{"formula": "Zr₂Hf₂SSe₇", "sg": "P3m1", "case": "V(Se)⁰ defect (site 5 of 7), 48-atom supercell", "xc": "r2SCAN+D3(BJ)", "remark": "doubtful: the moment doesn't fit the electron count, so bands are partly filled on this k-mesh", "net μ_spin per cell [Bohr magnetons]": 1.172, "largest local spin magnetic moment μ_spin [Bohr magnetons]": 0.136}
{"formula": "NpNa₅O₆", "sg": "C2/m", "case": "Np(Na)⁰ defect (site 2 of 3), 36-atom supercell", "xc": "PBEsol", "net μ_spin per cell [Bohr magnetons]": 6}
{"formula": "Li₃NaCs₂As₂", "sg": "Pm", "case": "Na(As)⁰ defect (next to 4 Li and 2 Na), 32-atom supercell", "xc": "LDA", "net μ_spin per cell [Bohr magnetons]": 0.002, "largest local spin magnetic moment μ_spin [Bohr magnetons]": 0.000}
{"formula": "rhombohedral YOCl", "case": "F(O) defect, substituted fraction x = 1/8", "xc": "r2SCAN+D3(BJ)", "net μ_spin per cell [Bohr magnetons]": 1, "largest local spin magnetic moment μ_spin [Bohr magnetons]": 0.050}
{"formula": "CdKSbCl₆", "sg": "P312", "case": "Sbᵢ⁰ defect, 27-atom supercell", "xc": "r2SCAN", "net μ_spin per cell [Bohr magnetons]": 1, "largest local spin magnetic moment μ_spin [Bohr magnetons]": 0.254}
{"formula": "MnMgCs₂Cl₆", "sg": "I4/mmm", "case": "Te(Cl) defect, substituted fraction x = 1/18", "xc": "r2SCAN", "remark": "doubtful: the run may have ended in a false, metastable or unconverged electronic or spin state", "net μ_spin per cell [Bohr magnetons]": 16}
{"formula": "trigonal NbLiO₃", "case": "Pd(Li) defect, substituted fraction x = 1/14", "xc": "PBEsol", "net μ_spin per cell [Bohr magnetons]": 1, "largest local spin magnetic moment μ_spin [Bohr magnetons]": 0.696}
{"formula": "Zn₃CdO₄", "sg": "Pmm2", "case": "Ni(Zn) defect (site 2 of 2), substituted fraction x = 1/12", "xc": "ωB97X", "net μ_spin per cell [Bohr magnetons]": 2, "largest local spin magnetic moment μ_spin [Bohr magnetons]": 1.701}